First-principles data

At the MS-PBEl level, Zn4N in Pm-3m shows a volume of 14.3 Å³/atom.
According to DFT (LDA), TaMo3Se3Te5 in P3m1 has a density of states within about 0.4 eV of the Fermi level of 0.300 states/eV per atom.